Calculated properties

shorted capacitor of polar (Pca21) Hf0.5Zr0.5O2 (001) on Ti-ended TiN(111) and under W(110), 8 cation planes thick, ordered alloy, rock-salt TiN and bcc W strained to fit the film, abrupt single-domain model, polarization counted from cubic fluorite, polarized away from the top interface, at the interface that the polarization points toward / r2SCAN+rVV10 (remark: not checked against measurements; the film became distorted at an interface; the film reconstructed here) / areal density of contacts from the film's Zr to the electrode's Ti 13.9 per nm² / shortest length of contacts from the film's Zr to the electrode's Ti 2.89 Å / mean length of contacts from the film's Zr to the electrode's Ti 3.37 Å
a shorted capacitor of polar (Pca21) Hf0.5Zr0.5O2 (001) between Ti-ended TiN(111) electrodes, 8 cation planes thick, ordered alloy, rock-salt TiN strained to fit the film, abrupt single-domain model, polarization counted from cubic fluorite, with 1/2 O removed for each outermost cation at its top interface, polarized away from the top interface, at the interface that the polarization points toward / r2SCAN+rVV10 (remark: not checked against measurements; the film became distorted at an interface; the film reconstructed here) / areal density of contacts from the film's Zr to the electrode's Ti 13.9 per nm² / shortest length of contacts from the film's Zr to the electrode's Ti 2.88 Å / mean length of contacts from the film's Zr to the electrode's Ti 3.37 Å